We ran r2SCAN+rVV10 on orthorhombic CuInSnSe4 [No. 74] and found that its shear modulus of elasticity is 26.4 GPa, its elastic modulus is 70.2 GPa, its Poisson's ratio (μ) is 0.33, its ρ is 6.10 g/cm3, its incompressibility K is 68.5 GPa and its universal anisotropy is 1.3. Experiment gives CuInSnSe4 (tetragonal) a density of 5.58 g/cm³ (calculated from X-ray cell).
When hexagonal WMo2Se6 [No. 187] is calculated with r2SCAN+rVV10, the electron band mass is 0.66 m₀.
We ran r2SCAN shifted to the HSE06 gap on orthorhombic SnO2 [No. 62] and found that its refractive index na at 589 nm is 1.88, its RI at 589 nm (along b) is 1.96 and its index of refraction along c at a wavelength of 589 nm is 1.89. Measurements on SnO2 (cassiterite (rutile type), P42/mnm) find a refractive index of 2.098 (at 589 nm, along c). Measurements on SnO2 (cassiterite, P42/mnm) find a refractive index of 1.996 (at 589 nm, in the basal plane).
When double perovskite Cs2KTbCl6 is calculated with r2SCAN+rVV10, the Vzz at the Cs nucleus is 0.00 ×10²¹ V/m², the Vzz at the K nucleus is 0.00 ×10²¹ V/m², the Vzz at the Tb nucleus is 0.00 ×10²¹ V/m², the Vzz at the Cl nucleus is 1.77 ×10²¹ V/m², the η of the EFG at Cl is 0.00 and the unsigned quadrupole coupling constant (QCC) of Cl is 3.50 MHz.